Calculated properties

Within LAK ΔSCF on r2SCAN geometries, an O atom (of a hydroxyl; neighbours Ga at 1.89 Å (which has 4 O), Ga at 1.97 Å (5 O); H at 0.984 Å; 0.98 Å from the defect) at interstitial H (charge +1; as a hydroxyl; nearest metals Ga at 2.3 Å, Ga at 2.4 Å, In at 2.8 Å, Ga at 2.9 Å and In at 3.0 Å) in amorphous In-Ga-Zn oxide (In:Ga:Zn = 1:2:1) (remark: a learned potential made the glass; includes a lasting rearrangement of the glass; without the cell's charged background, about 0.2 eV higher per unit of positive charge) is found to have an O 1s BE shift vs. mean O BE of the defect-free film of 2.18 eV.
Calcium incorporated on the gallium sublattice complexed with zirconium incorporated on the gallium sublattice in monoclinic gallium sesquioxide (charge 0, on the Ga site with 6 O at 1.94 to 2.07 Å, atom: O with 2 Ga at 1.85 to 2.01 Å, 1 Zr at 2.11 Å and 1 Ca at 2.35 Å, 2.1 Å from the defect) was studied in PBEsol ΔSCF on r2SCAN geometries (remark: such values missed their lab check), where its oxygen 1s core-electron binding energy minus its value at the same site in the defect-free lattice equals -0.15 eV and its O 1s binding energy minus its site-averaged value in the defect-free lattice equals -0.04 eV.
Within r2SCAN ΔSCF, an O atom (neighbours Zn at 1.94 Å (which has 4 O), In at 2.05 Å (5 O), In at 2.20 Å (6 O), In at 2.27 Å (6 O)) in amorphous In-Zn oxide (In:Zn = 5:1) (defect-free, quenched sample 7) (remark: not checked against measurements; a learned potential made the glass) is found to have an O 1s BE shift vs. mean O BE of the defect-free film of 0.00 eV.
Within r2SCAN ΔSCF on HSE06 geometries, an O atom (bonded to 2 Si at 1.64 Å with an angle of 149°; 1.6 Å from the defect's centre; at the Si/SiO2 interface at the channel's lower face) at a Si dangling bond (backed by two Si and one O) (charge 0; spin moment 1 μB; 0.5 Å into the Si from the Si/SiO2 interface at the channel's lower face) in a stack of Hf0.5Zr0.5O2/SiO2 on Si(001) (remark: atoms' shifts narrowly missed their lab check; one small model of the interface; the mean of any spin-split line) is found to have an O 1s CLS vs. the average BE in the interior of the defect-free a-SiO2 layer atop the channel of -1.27 eV.
Within r2SCAN ΔSCF on r2SCAN+rVV10 geometries, an O atom (bonded to H and C, and to Al of the surface) of intact adsorbed acetic acid on pristine (1-102) facet of α-phase Al2O3 (areal coverage of 0.82 per square nanometer) (remark: not checked against measurements; at best metastable, as a reacted form is lower) is found to have an O 1s core-level shift (CLS) from the O with H and C as bonded neighbors in an isolated AcOH molecule of -1.56 eV, an initial-state contribution to the O 1s XPS shift relative to O bonded to H and C in the isolated AcOH molecule of 0.13 eV and a final-state effect on the O 1s CLS relative to gaseous AcOH (O bonded to H and C) of -1.69 eV.
Within r2SCAN ΔSCF on HSE06 geometries, an O atom (bonded to 4 Hf at 2.02 to 2.80 Å; 6.0 Å from the defect's centre; 5.5 Å into the amorphous HfO2 from the interface) at an O vacancy (charge -2; 0.5 Å into the amorphous HfO2 from the interface) in a stack of a-HfO2/a-Al2O3 stack (remark: atoms' shifts narrowly missed their lab check; one small model of the interface; includes a wider rearrangement of the stack) is found to have an O 1s core-level shift with respect to the mean binding energy in the interior of a-HfO2 without the defect of -1.01 eV.
A surface O atom (bonded to H and 2 La; 0.1 Å above the adsorbate-free surface's top heavy atom) beside reacted HCOOH (split into CHO2 (on La) and H (on O)) on hydroxylated hexagonal La2O3(0001) with a surface OH concentration of 10.0 × 10¹⁴ cm⁻² (areal coverage of 0.83 per square nanometer) was studied in HSE06 ΔSCF on r2SCAN+rVV10 geometries (remark: its lab check passed, but had no case like this; one of several forms of this termination; the surface is metastable, as it has a lower form; the substrate's O line converged slowly; other products may be lower; a little less sure, as it converged slowly), where its O 1s chemical shift referenced to the substrate's own O 1s line equals 2.01 eV.
The O atom (of those within 4 Å) whose 1s level changes most at interstitial H (charge -1) in amorphous In-Ga-Zn oxide (In:Ga:Zn = 1:4:1) was studied in r2SCAN ΔSCF (remark: not checked against measurements; a learned potential made the glass; without the cell's charged background, about 0.2 eV higher per unit of positive charge; some sites include a lasting rearrangement of the glass; most sites probably have a lower form), where its O 1s BE shift vs. the defect-free film's O mean (average of 32 sites) equals -0.41 eV, its ΔBE(O 1s) relative to the O mean in the defect-free film (min of 32 sites) equals -1.10 eV, its maximum ΔEB(O 1s) over 32 sites, referenced to the mean for O in the defect-free film equals 0.44 eV, its O 1s XPS binding energy shift from the oxygen average of the defect-free film, mean of the 6 sites coordinated to 2 Ga and 1 Zn equals -0.54 eV, its mean O 1s core-level binding-energy shift over the 4 sites bonded to 3 Ga (relative to the O mean in the defect-free film) equals -0.04 eV and its O 1s XPS binding energy shift from the oxygen average of the defect-free film, mean of the 3 sites coordinated to 2 In and 1 Ga equals -0.48 eV.
An O atom (bonded to C, and to Ru of the surface; one of 3 alike) of intact adsorbed Cr(CO)6 on Ru(0001), with a quarter layer of O in hcp hollows (2×2) (coverage 0.99 per nm²) was studied in PBEsol ΔSCF on r2SCAN+rVV10 geometries (remark: not checked against measurements; at best metastable, as a reacted form is lower), where its O 1s binding energy shift relative to O bonded to C in gas-phase Cr(CO)6 (work function of the adsorbate-free surface added) equals -3.35 eV.
An O atom (bonded to 3 Hf at 2.00 to 2.14 Å; 2.7 Å from the defect's centre; 4.3 Å into the monoclinic HfO2(001) from the electrode's outer plane) at Mg on Hf's site (2.9 Å into the monoclinic HfO2(001) from the electrode's outer plane) in a stack of monoclinic HfO2(001) between Ti3AlC(001) electrodes was studied in PBEsol ΔSCF on r2SCAN geometries (remark: atoms' shifts narrowly missed their lab check; one small model of the interface; the stack's own moments are left out; the shift's zero is unsure by a few tenths of an eV), where its O 1s XPS chemical shift relative to the average binding energy 3–5.5 Å from the metal electrode in defect-free monoclinic HfO2(001) equals -0.38 eV, its O 1s ΔBE, initial-state part (ref. mean line 3–5.5 Å from the metal in defect-free m-HfO2(001)) equals -0.48 eV and its final-state contribution to the O 1s core-level shift relative to the average line 3 to 5.5 Å from the metal in defect-free monoclinic HfO2(001) equals 0.10 eV.
Scandium incorporated on the hafnium sublattice complexed with yttrium incorporated on the hafnium sublattice in monoclinic hafnium(IV) oxide (charge 0, atom: O with 1 O at 1.49 Å, 1 Sc at 2.11 Å and 1 Hf at 2.21 Å, 2.1 Å from the defect) was studied in HSE06 ΔSCF on r2SCAN geometries (remark: such values missed their lab check), where its oxygen 1s core-electron binding energy minus its value at the same site in the defect-free lattice equals 2.62 eV and its O 1s binding energy minus its site-averaged value in the defect-free lattice equals 2.36 eV.
An O atom (bonded to 1 Si at 1.64 Å, 1 Hf at 2.21 Å and 1 Zr at 2.21 Å; 4.5 Å from the defect's centre; 0.9 Å into the amorphous Hf0.5Zr0.5O2 from the interface) at an O vacancy (charge 0; 3.1 Å into the amorphous SiO2 from the interface) in a stack of a-Hf0.5Zr0.5O2/a-SiO2 stack was studied in PBEsol ΔSCF on HSE06 geometries (remark: atoms' shifts narrowly missed their lab check; one small model of the interface), where its O 1s core-level shift with respect to the mean binding energy in the interior of a-Hf0.5Zr0.5O2 without the defect equals 0.85 eV, its initial-state part of ΔEB(O 1s) w.r.t. the mean EB of interior sites in amorphous Hf0.5Zr0.5O2 with the defect absent equals 0.21 eV and its final-state contribution to the O 1s core-level shift relative to the mean line inside defect-free amorphous Hf0.5Zr0.5O2 equals 0.64 eV.
Within r2SCAN ΔSCF, an O atom (neighbours Ga at 1.90 Å (which has 4 O), Zn at 1.97 Å (4 O), Zn at 1.98 Å (4 O), Zn at 2.06 Å (3 O); 2.71 Å from the defect) at an O vacancy holding one H (charge +1; as H on metal; the missing O was bonded to 4 Zn; nearest metals Zn at 2.0 Å, Zn at 2.0 Å, Zn at 2.9 Å, Zn at 2.9 Å and Zn at 3.3 Å) in amorphous In-Ga-Zn-O (In:Ga:Zn = 1:3:6) (remark: not checked against measurements; a learned potential made the glass; without the cell's charged background, about 0.2 eV higher per unit of positive charge) is found to have an O 1s BE shift vs. mean O BE of the defect-free film of 0.62 eV.
Within r2SCAN ΔSCF, carbon incorporated on the oxygen sublattice complexed with magnesium incorporated on the hafnium sublattice in hafnium zirconate (#7) (polar orthorhombic phase, Hf and Zr in alternate (001) planes, charge -2, on the O site with 2 Hf at 2.04 to 2.14 Å and 1 Zr at 2.17 Å, atom: O with 1 C at 1.53 Å, 1 Mg at 2.03 Å, 1 Zr at 2.10 Å and 1 Hf at 2.73 Å, 1.5 Å from the defect) (remark: such values missed their lab check) is found to have an oxygen 1s core-electron binding energy minus its value at the same site in the defect-free lattice of 0.60 eV, an O 1s binding energy minus its site-averaged value in the defect-free lattice of 0.38 eV, an O 1s initial-state CLS vs. the equivalent site in defect-free bulk of 0.70 eV and a final-state contribution to the O 1s core-level shift relative to the same site in the perfect crystal of -0.10 eV.
An O atom (bonded to 3 Hf at 2.04 to 2.16 Å; 2.2 Å from the defect's centre; 4.5 Å into the amorphous HfO2 from the SiO2/HfO2 interface nearest the channel's lower face) at an O vacancy (charge 0; 4.5 Å into the amorphous HfO2 from the SiO2/HfO2 interface nearest the channel's upper face) in a stack of HfO2/SiO2 on Si(001) was studied in HSE06 ΔSCF (remark: atoms' shifts narrowly missed their lab check; one small model of the interface; includes this model's interface dipole), where its O 1s CLS vs. the average BE in the interior of the defect-free a-SiO2 layer atop the channel equals -1.91 eV.
Within LAK ΔSCF on r2SCAN geometries, an O atom (neighbours Zn at 2.01 Å (which has 3 O), In at 2.12 Å (5 O), In at 2.15 Å (6 O), In at 2.30 Å (6 O); 2.71 Å from the defect) at an O vacancy (charge 0; the missing O was bonded to 2 In, 1 Ga and 1 Zn; nearest metals Zn at 1.6 Å, Ga at 1.7 Å, In at 2.4 Å, In at 2.6 Å and In at 3.5 Å) in amorphous In-Ga-Zn-O (In:Ga:Zn = 2:3:1) (remark: not checked against measurements; a learned potential made the glass) is found to have an O 1s BE shift vs. mean O BE of the defect-free film of 0.04 eV.
Within r2SCAN ΔSCF on r2SCAN+rVV10 geometries, an O atom (bonded to C, and to Zn of the surface; accepting an H bond from O) of intact adsorbed acetylacetone (enol) on bare zinc-blende ZnS(110) (coverage 0.82 per nm²) (remark: not checked against measurements; less sure, as electrons probably drifted into a level that the hole pulls down) is found to have a core-level shift (CLS) of O 1s with respect to O bound to C in the free acetylacetone molecule of 0.51 eV and a final-state (screening) contribution to the O 1s core-level binding-energy shift relative to O bonded to C in gaseous Hacac of -1.52 eV.
An O atom (of a hydroxyl; neighbours Zn at 1.98 Å (which has 4 O), In at 2.27 Å (5 O), In at 2.31 Å (5 O); H at 0.988 Å; 0.99 Å from the defect) at two interstitial H from a split H2 (charge 0; as one H on metal and a hydroxyl; the metals nearest to either H are Zn at 1.6 Å, Zn at 2.5 Å, In at 2.6 Å, In at 2.6 Å and In at 2.8 Å) in amorphous In-Ga-Zn-O (In:Ga:Zn = 1:1:2) was studied in r2SCAN ΔSCF (remark: a learned potential made the glass), where its O 1s BE shift vs. mean O BE of the defect-free film equals 1.00 eV.
Within HSE06 ΔSCF on r2SCAN geometries, hafnium incorporated on the zirconium sublattice complexed with a hydrogen interstitial defect in monoclinic zirconium(IV) oxide (#14) (charge -1, atom: O with 1 Hf at 2.09 Å and 3 Zr at 2.14 to 2.32 Å, 2.1 Å from the defect) (remark: such values missed their lab check) is found to have an oxygen 1s core-electron binding energy minus its value at the same site in the defect-free lattice of -0.52 eV and an O 1s binding energy minus its site-averaged value in the defect-free lattice of -0.27 eV.
Within HSE06 ΔSCF on r2SCAN geometries, an O atom (neighbours Zn at 1.89 Å (which has 3 O), Zn at 1.99 Å (4 O), Zn at 2.10 Å (6 O), In at 2.19 Å (6 O); 2.65 Å from the defect) at an O vacancy (charge 0; the missing O was bonded to 1 In and 3 Zn; nearest metals In at 1.9 Å, Zn at 2.0 Å, Zn at 2.3 Å, Zn at 2.4 Å and In at 2.9 Å) in amorphous In-Zn-O with In:Zn = 1:1 (remark: not checked against measurements; a learned potential made the glass; it may ionize in a larger cell) is found to have an O 1s BE shift vs. mean O BE of the defect-free film of 0.04 eV.
An O atom (bonded to 2 Hf at 1.95 to 1.97 Å with an angle of 112°; 4.5 Å from the defect's centre; 0.3 Å into the monoclinic HfO2 from the interface) at interstitial H (charge -1; 4.1 Å into the amorphous SiO2 from the interface) in a stack of monoclinic HfO2(001) on amorphous SiO2 was studied in HSE06 ΔSCF (remark: atoms' shifts narrowly missed their lab check; one small model of the interface), where its ΔEB(O 1s) relative to the same atom in the defect-free system equals -2.51 eV.
Within HSE06 ΔSCF on r2SCAN geometries, titanium incorporated on the indium sublattice complexed with an oxygen self-interstitial in bixbyite diindium trioxide (#206) (charge +1, on the In site with 6 O at 2.13 to 2.23 Å, atom: O with 1 O at 1.47 Å, 1 Ti at 1.98 Å and 1 In at 2.18 Å, part of the defect) (remark: such values missed their lab check) is found to have an O 1s core-electron binding energy shift (ΔCEBE) relative to the pristine lattice of 2.74 eV.
A hydroxyl's O at interstitial H (charge +1) in amorphous Ga-Zn oxide (Ga:Zn = 1:1) was studied in HSE06 ΔSCF on r2SCAN geometries (remark: a learned potential made the glass; without the cell's charged background, about 0.2 eV higher per unit of positive charge; some sites include a lasting rearrangement of the glass), where its O 1s BE shift vs. the defect-free film's O mean (average of 32 sites) equals 1.50 eV, its ΔBE(O 1s) relative to the O mean in the defect-free film (min of 32 sites) equals 0.78 eV, its maximum ΔEB(O 1s) over 32 sites, referenced to the mean for O in the defect-free film equals 2.26 eV, its mean O 1s core-level binding-energy shift over the 6 sites bonded to 2 Ga (relative to the O mean in the defect-free film) equals 1.77 eV, its O 1s XPS binding energy shift from the oxygen average of the defect-free film, mean of the 12 sites coordinated to 1 Ga and 1 Zn equals 1.43 eV and its O 1s XPS binding energy shift from the oxygen average of the defect-free film, mean of the 9 sites coordinated to 1 Ga and 2 Zn equals 1.33 eV.
An O atom (bonded to 3 Al at 1.80 to 2.09 Å; 3.9 Å from the defect's centre; 2.7 Å into the amorphous Al2O3 from the interface) at interstitial H (charge +1; 0.1 Å into the amorphous Al2O3 from the interface) in a stack of amorphous Al2O3 on amorphous SiO2 was studied in HSE06 ΔSCF (remark: atoms' shifts narrowly missed their lab check; one small model of the interface; includes a wider rearrangement of the stack), where its O 1s core-level shift with respect to the mean binding energy in the interior of a-Al2O3 without the defect equals 0.59 eV.